DFT results

| Formula | Symmetry | System | Method | Remark | Result |
|---|---|---|---|---|---|
| FE Hf0.5Zr0.5O2(111) (Pca2_1) between (111)-oriented iridium plates with no voltage across them | - | 6 cation planes thick, ordered alloy, fcc Ir strained to fit the film, abrupt single-domain model, polarization counted from cubic fluorite, with 1 O added for each outermost cation at its top interface, at the bottom electrode | PBEsol with a finer k-mesh on r2SCAN+rVV10 geometries | the same calculation in r2SCAN+rVV10 missed its lab check; includes any change in the interface's bonding | n-type Schottky barrier for P away from the electrode relative to P toward it -0.12 eV |
| indium gallium oxide (amorphous, 1 In per 2 Ga) | - | O atom (bonded to 2 In and 2 Ga at 1.85 to 2.62 Å), melt-quench model no. 3, without defects | r2SCAN with semicore states | such values missed their lab check; a learned potential made the glass | ¹⁷O quadrupolar coupling constant C_Q 4.61 MHz |
| B1 P1(1 1 1) | F-43m, No. 216 | 18.3 Å slab, cut between atomic planes 1.96 Å apart, with B outermost on one side and P on the other, reconstructed in a cell of 3.21 × 5.55 Å, on the side cut with P outermost, for the outermost P atom | r2SCAN | may depend on the slab's thickness | net Bader charge -0.63 e; nearest P–B separation 1.923 Å |
| indium zinc oxide (amorphous, 2 In per 1 Zn) | - | O atom (bonded to 4 In; 3.15 Å from the defect) at an O vacancy holding two H (charge +2; as one H on metal and a hydroxyl; the missing O was bonded to 1 In and 2 Zn; nearest metals Zn at 1.7 Å, In at 2.1 Å, Zn at 2.5 Å, In at 3.4 Å and In at 3.5 Å) | HSE06 on r2SCAN geometries | such values missed their lab check; a learned potential made the glass | ¹⁷O quadrupolar coupling constant C_Q -2.70 MHz |